{"compound": "CsRbAg2HfSe4", "space_group": "P2", "system": "neutral Va_Cs, 36-atom cell, from the pure elements", "method": "PET-OMAD-S (machine-learned potential)", "formation energy [eV]": 2.60}
{"compound": "MnGe2Cl6", "space_group": "C2/m", "system": "neutral H_i, 27-atom cell, from the pure elements", "method": "rev-vdW-DF2", "formation energy [eV]": 1.32}
{"compound": "Ba2Cu3O5", "space_group": "Cmmm", "system": "neutral Va_O (site 3 of 3), 50-atom cell, from the pure elements", "method": "MACE-MPA-0 (machine-learned potential)", "formation energy [eV]": 2.48}
{"compound": "Sc3HfCo4", "space_group": "Pmmm", "system": "neutral Va_Sc (8-fold site), 32-atom cell, from the pure elements", "method": "PET-OMat-S (machine-learned potential)", "formation energy [eV]": 3.06}
{"compound": "ordered PtSSe0.8Te0.2", "space_group": "P3m1", "system": "neutral Pt_Se (site 3 of 4), 45-atom cell, from the pure elements", "method": "SevenNet-0 (machine-learned potential)", "remark": "doubtful: it includes the strain energy of another functional's geometry", "formation energy [eV]": 0.98}
{"compound": "Sc3SnN2", "space_group": "P63/mmc", "system": "neutral Sc_Sn, 36-atom cell, from the pure elements", "method": "LDA", "remark": "doubtful: it includes the strain energy of another functional's geometry", "formation energy [eV]": 1.91}
{"compound": "CsCuF3", "space_group": "I4/mcm", "system": "neutral Va_Cu, 30-atom cell, from the pure elements", "method": "PBEsol", "formation energy [eV]": 1.65}
{"compound": "Sc3PtZn3Si2", "space_group": "P31m", "system": "neutral Va_Sc, 27-atom cell, from the pure elements", "method": "r2SCAN+SOC", "formation energy [eV]": 3.84}